{"compound": "amorphous In-Ga oxide (In:Ga = 1:2)", "system": "O atom (bonded to 1 In and 2 Ga; 3.18 Å from the defect) at an O vacancy (charge 0; the missing O was bonded to 2 In and 1 Ga; nearest metals Ga at 1.4 Å, In at 2.1 Å, In at 2.5 Å, Ga at 2.9 Å and Ga at 3.3 Å)", "method": "r²SCAN", "remark": "such values missed their lab check; a learned potential made the glass; the sign means little, as η is near 1", "quadrupole coupling C_Q of ¹⁷O [MHz]": 4.62, "field-gradient asymmetry η": 0.98}
{"compound": "amorphous GaZnO_x (Ga/Zn = 1/1)", "system": "O atom (bonded to 1 Ga and 2 Zn; 3.46 Å from the defect) at interstitial H (charge -1; as H on metal; nearest metals Ga at 1.5 Å, Zn at 2.8 Å, Zn at 2.9 Å, Ga at 3.1 Å and Ga at 3.2 Å)", "method": "HSE06 on r2SCAN geometries", "remark": "such values missed their lab check; a learned potential made the glass; usually not the lowest form at this charge", "quadrupole coupling C_Q of ¹⁷O [MHz]": 5.60}
{"compound": "amorphous InGaO_x (In/Ga = 1/5)", "system": "O atom (bonded to 3 Ga; 3.67 Å from the defect) at interstitial H (charge -1; as a hydroxyl; nearest metals Ga at 2.6 Å, In at 2.7 Å, Ga at 2.8 Å, Ga at 2.9 Å and Ga at 3.2 Å)", "method": "HSE06 on r2SCAN geometries", "remark": "such values missed their lab check; a learned potential made the glass; metals trap two of the electrons, and in HSE06 such forms are almost never as stable as charge +1; includes a lasting rearrangement of the glass", "quadrupole coupling C_Q of ¹⁷O [MHz]": 4.42}
{"compound": "amorphous InZnO_x (In/Zn = 1/5)", "system": "O atom (bonded to 3 Zn; to 4 Zn without the defect; 3.85 Å from the defect) at an O vacancy with one H 3.5 Å away (charge -1; as H on metal; the missing O was bonded to 1 In and 3 Zn; the metals nearest to the vacant site are In at 1.6 Å, Zn at 1.9 Å, Zn at 2.6 Å, Zn at 2.6 Å and Zn at 3.0 Å)", "method": "HSE06 on r2SCAN geometries", "remark": "such values missed their lab check; a learned potential made the glass; metals trap two of the electrons, and in HSE06 such forms are almost never as stable as charge +1; includes a lasting rearrangement of the glass", "quadrupole coupling C_Q of ¹⁷O [MHz]": 3.66}
{"compound": "amorphous InGaZnO4", "system": "O atom (bonded to 1 In, 1 Ga and 2 Zn; 3.64 Å from the defect) at an O vacancy with one H 2.3 Å away (charge +1; as H on metal; the missing O was bonded to 1 In, 1 Ga and 2 Zn; the metals nearest to the vacant site are Ga at 2.0 Å, Zn at 2.2 Å, Zn at 2.4 Å, In at 3.0 Å and Ga at 3.1 Å)", "method": "LAK on r2SCAN geometries", "remark": "such values missed their lab check; a learned potential made the glass", "quadrupole coupling C_Q of ¹⁷O [MHz]": 3.03}
{"compound": "non-crystalline In–Ga–Zn oxide with [In]:[Ga]:[Zn] = 5:1:6", "system": "O atom (bonded to 2 In and 1 Zn at 1.92 to 2.15 Å), defect-free, quenched sample 5", "method": "r²SCAN", "remark": "such values missed their lab check; a learned potential made the glass", "quadrupole coupling C_Q of ¹⁷O [MHz]": 4.93, "field-gradient asymmetry η": 0.58}
{"compound": "amorphous InZnO_x (In/Zn = 5/1)", "system": "O atom (bonded to 3 In and 1 Zn; 3.91 Å from the defect) at an O vacancy holding one H (charge +1; as H on metal; the missing O was bonded to 4 In; nearest metals In at 2.0 Å, In at 2.4 Å, In at 2.4 Å, In at 2.9 Å and In at 3.4 Å)", "method": "LAK on r2SCAN geometries", "remark": "such values missed their lab check; a learned potential made the glass", "quadrupole coupling C_Q of ¹⁷O [MHz]": 2.21}
{"compound": "amorphous In-Ga-Zn oxide (In:Ga:Zn = 1:3:2)", "system": "O atom (bonded to 2 Ga and 1 Zn; 3.74 Å from the defect) at interstitial H (charge -1; as a hydroxyl; nearest metals Zn at 2.3 Å, Zn at 2.4 Å, Ga at 2.6 Å, In at 2.6 Å and In at 3.0 Å)", "method": "r²SCAN", "remark": "such values missed their lab check; a learned potential made the glass; metals trap two of the electrons, and in HSE06 such forms are almost never as stable as charge +1", "quadrupole coupling C_Q of ¹⁷O [MHz]": 5.47, "field-gradient asymmetry η": 0.18}
{"compound": "amorphous GaZnO_x (Ga/Zn = 1/2)", "system": "O atom (bonded to 1 Ga and 2 Zn at 1.88 to 1.89 Å), defect-free, quenched sample 6", "method": "r²SCAN", "remark": "such values missed their lab check; a learned potential made the glass; the sign means little, as η is near 1", "quadrupole coupling C_Q of ¹⁷O [MHz]": 3.65, "field-gradient asymmetry η": 0.94}
{"compound": "amorphous In-Zn oxide (In:Zn = 1:2)", "system": "O atom (bonded to 2 In and 2 Zn; 3.13 Å from the defect) at an O vacancy holding two H (charge 0; as two H on metals; the missing O was bonded to 1 In and 3 Zn; nearest metals Zn at 1.9 Å, Zn at 2.0 Å, In at 2.1 Å, Zn at 2.7 Å and Zn at 2.9 Å)", "method": "r²SCAN", "remark": "such values missed their lab check; a learned potential made the glass", "quadrupole coupling C_Q of ¹⁷O [MHz]": 3.07, "field-gradient asymmetry η": 0.19}
{"compound": "non-crystalline In–Ga–Zn oxide with [In]:[Ga]:[Zn] = 3:2:1", "system": "O atom (bonded to 2 In, 1 Ga and 1 Zn; 3.57 Å from the defect) at an O vacancy with two H 2.1 and 4.1 Å away (charge +2; as one H on metal and a hydroxyl; the missing O was bonded to 1 In and 2 Ga; the metals nearest to the vacant site are Ga at 2.4 Å, In at 2.5 Å, Ga at 2.6 Å, In at 3.2 Å and In at 3.3 Å)", "method": "HSE06 on r2SCAN geometries", "remark": "such values missed their lab check; a learned potential made the glass", "quadrupole coupling C_Q of ¹⁷O [MHz]": 1.22}
{"compound": "amorphous In-Ga-Zn oxide (In:Ga:Zn = 10:1:1)", "system": "O atom (bonded to 3 In at 2.14 to 2.26 Å), defect-free, quenched sample 5", "method": "r²SCAN", "remark": "such values missed their lab check; a learned potential made the glass", "quadrupole coupling C_Q of ¹⁷O [MHz]": 3.53, "field-gradient asymmetry η": 0.62}
{"compound": "non-crystalline In–Ga–Zn oxide with [In]:[Ga]:[Zn] = 1:3:6", "system": "O atom (bonded to 4 Zn; 2.15 Å from the defect) at an O vacancy (charge +2; the missing O was bonded to 1 Ga and 3 Zn; nearest metals Zn at 2.0 Å, Zn at 2.0 Å, Ga at 2.2 Å, Zn at 2.8 Å and Ga at 3.0 Å)", "method": "r²SCAN", "remark": "such values missed their lab check; a learned potential made the glass; includes a lasting rearrangement of the glass", "quadrupole coupling C_Q of ¹⁷O [MHz]": 2.19, "field-gradient asymmetry η": 0.25}
{"compound": "amorphous In-Ga-Zn oxide (In:Ga:Zn = 1:4:1)", "system": "O atom (bonded to 1 In and 2 Ga; 3.67 Å from the defect) at interstitial H (charge -1; as H on metal; nearest metals Ga at 1.8 Å, In at 1.9 Å, Ga at 2.8 Å, Ga at 3.0 Å and Zn at 3.2 Å)", "method": "LAK on r2SCAN geometries", "remark": "such values missed their lab check; a learned potential made the glass; usually not the lowest form at this charge", "quadrupole coupling C_Q of ¹⁷O [MHz]": 5.08}
{"compound": "non-crystalline In–Ga–Zn oxide with [In]:[Ga]:[Zn] = 4:1:1", "system": "O atom (bonded to 1 In, 1 Ga and 1 Zn; 3.66 Å from the defect) at interstitial H (charge -1; as a hydroxyl; nearest metals In at 2.6 Å, In at 2.7 Å, In at 2.8 Å, Zn at 3.2 Å and In at 3.2 Å)", "method": "r²SCAN", "remark": "such values missed their lab check; a learned potential made the glass; it may ionize in a larger cell; metals trap two of the electrons, and in HSE06 such forms are almost never as stable as charge +1", "quadrupole coupling C_Q of ¹⁷O [MHz]": 5.64, "field-gradient asymmetry η": 0.22}
{"compound": "non-crystalline In–Ga–Zn oxide with [In]:[Ga]:[Zn] = 2:1:3", "system": "O atom (bonded to 1 Ga and 2 Zn; 2.94 Å from the defect) at interstitial H (charge -1; as H on metal; nearest metals Ga at 1.6 Å, Zn at 1.9 Å, Zn at 3.1 Å, In at 3.2 Å and In at 3.3 Å)", "method": "r²SCAN", "remark": "such values missed their lab check; a learned potential made the glass; usually not the lowest form at this charge; includes a lasting rearrangement of the glass", "quadrupole coupling C_Q of ¹⁷O [MHz]": 3.59, "field-gradient asymmetry η": 0.46}
{"compound": "non-crystalline In–Ga–Zn oxide with [In]:[Ga]:[Zn] = 1:2:1", "system": "O atom (bonded to 1 In and 2 Ga at 1.81 to 2.13 Å), defect-free, quenched sample 5", "method": "HSE06 on r2SCAN geometries", "remark": "such values missed their lab check; a learned potential made the glass", "quadrupole coupling C_Q of ¹⁷O [MHz]": 4.42}
{"compound": "amorphous GaZnO_x (Ga/Zn = 2/1)", "system": "O atom (bonded to 2 Ga and 1 Zn; 2.63 Å from the defect) at an O vacancy (charge +2; the missing O was bonded to 2 Ga and 1 Zn; nearest metals Ga at 1.9 Å, Ga at 2.1 Å, Zn at 2.5 Å, Ga at 3.4 Å and Ga at 3.5 Å)", "method": "HSE06 on r2SCAN geometries", "remark": "such values missed their lab check; a learned potential made the glass", "quadrupole coupling C_Q of ¹⁷O [MHz]": 5.19}
{"compound": "amorphous In-Ga oxide (In:Ga = 2:1)", "system": "O atom (bonded to 3 In at 2.05 to 2.17 Å), defect-free, quenched sample 6", "method": "r²SCAN", "remark": "such values missed their lab check; a learned potential made the glass", "quadrupole coupling C_Q of ¹⁷O [MHz]": 3.68, "field-gradient asymmetry η": 0.22}
{"compound": "amorphous In-Zn oxide (In:Zn = 2:1)", "system": "O atom (bonded to 3 In; 2.93 Å from the defect) at an O vacancy (charge 0; the missing O was bonded to 2 In and 1 Zn; nearest metals In at 1.5 Å, In at 1.9 Å, Zn at 2.1 Å, Zn at 3.6 Å and In at 3.6 Å)", "method": "HSE06 on r2SCAN geometries", "remark": "such values missed their lab check; a learned potential made the glass; includes a lasting rearrangement of the glass", "quadrupole coupling C_Q of ¹⁷O [MHz]": 4.71}
{"compound": "non-crystalline In–Ga–Zn oxide with [In]:[Ga]:[Zn] = 2:3:1", "system": "O atom (bonded to 1 In and 2 Ga; 3.41 Å from the defect) at an O vacancy (charge 0; the missing O was bonded to 1 In, 2 Ga and 1 Zn; nearest metals In at 1.6 Å, Ga at 1.7 Å, Ga at 2.3 Å, Zn at 2.8 Å and Ga at 3.4 Å)", "method": "r²SCAN", "remark": "such values missed their lab check; a learned potential made the glass", "quadrupole coupling C_Q of ¹⁷O [MHz]": 4.84, "field-gradient asymmetry η": 0.63}
{"compound": "non-crystalline In–Ga–Zn oxide with [In]:[Ga]:[Zn] = 3:1:2", "system": "O atom (bonded to 1 In and 2 Ga; 2.60 Å from the defect) at interstitial H (charge -1; as a hydroxyl; nearest metals Ga at 2.4 Å, Ga at 2.5 Å, In at 2.6 Å, In at 2.7 Å and Zn at 3.2 Å)", "method": "r²SCAN", "remark": "such values missed their lab check; a learned potential made the glass; it may ionize in a larger cell; metals trap two of the electrons, and in HSE06 such forms are almost never as stable as charge +1", "quadrupole coupling C_Q of ¹⁷O [MHz]": 5.78, "field-gradient asymmetry η": 0.32}
{"compound": "non-crystalline In–Ga–Zn oxide with [In]:[Ga]:[Zn] = 1:1:2", "system": "O atom (bonded to 2 In and 2 Zn; 3.20 Å from the defect) at an O vacancy holding one H (charge -1; as H on metal; the missing O was bonded to 2 In and 2 Zn; nearest metals Zn at 1.7 Å, Zn at 2.0 Å, In at 2.1 Å, In at 2.1 Å and In at 3.1 Å)", "method": "LAK on r2SCAN geometries", "remark": "such values missed their lab check; a learned potential made the glass; it may ionize in a larger cell; metals trap two of the electrons, and in HSE06 such forms are almost never as stable as charge +1; the sign means little, as η is near 1", "quadrupole coupling C_Q of ¹⁷O [MHz]": 1.84}
{"compound": "non-crystalline In–Ga–Zn oxide with [In]:[Ga]:[Zn] = 3:1:1", "system": "O atom (bonded to 2 In, 1 Ga and 1 Zn; 3.08 Å from the defect) at interstitial H (charge -1; as a hydroxyl; nearest metals In at 2.3 Å, Zn at 2.3 Å, Zn at 2.6 Å, In at 2.7 Å and In at 2.8 Å)", "method": "LAK on r2SCAN geometries", "remark": "such values missed their lab check; a learned potential made the glass; it may ionize in a larger cell; metals trap two of the electrons, and in HSE06 such forms are almost never as stable as charge +1", "quadrupole coupling C_Q of ¹⁷O [MHz]": -2.30}
{"compound": "amorphous InGaO_x (In/Ga = 3/1)", "system": "O atom (bonded to 4 In; 3.46 Å from the defect) at an O vacancy holding one H (charge +1; as H on metal; the missing O was bonded to 4 In; nearest metals In at 1.9 Å, In at 2.3 Å, In at 2.6 Å, In at 2.8 Å and In at 3.3 Å)", "method": "r²SCAN", "remark": "such values missed their lab check; a learned potential made the glass", "quadrupole coupling C_Q of ¹⁷O [MHz]": 2.60, "field-gradient asymmetry η": 0.23}
{"compound": "amorphous Ga-Zn oxide (Ga:Zn = 1:5)", "system": "O atom (bonded to 1 Ga and 3 Zn; 2.58 Å from the defect) at an O vacancy holding two H (charge +2; as one H on metal and a hydroxyl; the missing O was bonded to 1 Ga and 3 Zn; nearest metals Ga at 1.8 Å, Zn at 1.9 Å, Zn at 2.5 Å, Ga at 3.2 Å and Zn at 3.2 Å)", "method": "r²SCAN", "remark": "such values missed their lab check; a learned potential made the glass", "quadrupole coupling C_Q of ¹⁷O [MHz]": 3.34, "field-gradient asymmetry η": 0.54}
{"compound": "non-crystalline In–Ga–Zn oxide with [In]:[Ga]:[Zn] = 4:2:3", "system": "O atom (bonded to 2 In and 1 Ga; 2.74 Å from the defect) at an O vacancy with one H 3.4 Å away (charge -1; as H on metal; the missing O was bonded to 1 In, 1 Ga and 2 Zn; the metals nearest to the vacant site are In at 1.4 Å, In at 2.1 Å, In at 2.1 Å, Zn at 3.0 Å and Ga at 3.4 Å)", "method": "LAK on r2SCAN geometries", "remark": "such values missed their lab check; a learned potential made the glass; metals trap two of the electrons, and in HSE06 such forms are almost never as stable as charge +1", "quadrupole coupling C_Q of ¹⁷O [MHz]": 4.54}
{"compound": "amorphous GaZnO_x (Ga/Zn = 5/1)", "system": "O atom (bonded to 2 Ga and 1 Zn at 1.85 to 2.00 Å) (the higher in coupling of 2 such), defect-free, quenched sample 7", "method": "r²SCAN", "remark": "such values missed their lab check; a learned potential made the glass", "quadrupole coupling C_Q of ¹⁷O [MHz]": 5.45, "field-gradient asymmetry η": 0.49}
{"compound": "amorphous In-Ga-Zn oxide (In:Ga:Zn = 1:1:4)", "system": "O atom (bonded to 1 In and 2 Zn at 1.92 to 2.06 Å), defect-free, quenched sample 5", "method": "r²SCAN", "remark": "such values missed their lab check; a learned potential made the glass", "quadrupole coupling C_Q of ¹⁷O [MHz]": 3.82, "field-gradient asymmetry η": 0.32}
{"compound": "non-crystalline In–Ga–Zn oxide with [In]:[Ga]:[Zn] = 2:1:1", "system": "O atom (bonded to 2 In, 1 Ga and 1 Zn at 1.87 to 2.36 Å), defect-free, quenched sample 8", "method": "HSE06 on r2SCAN geometries", "remark": "such values missed their lab check; a learned potential made the glass", "quadrupole coupling C_Q of ¹⁷O [MHz]": -2.50}
{"compound": "Ga₂O₃ with an amorphous structure", "system": "O atom (bonded to 3 Ga; 3.16 Å from the defect) at an O vacancy (charge +2; the missing O was bonded to 3 Ga; nearest metals Ga at 1.6 Å, Ga at 2.0 Å, Ga at 2.1 Å, Ga at 3.6 Å and Ga at 3.6 Å)", "method": "HSE06 on r2SCAN geometries", "remark": "such values missed their lab check; a learned potential made the glass; includes a lasting rearrangement of the glass; the sign means little, as η is near 1", "quadrupole coupling C_Q of ¹⁷O [MHz]": 5.05}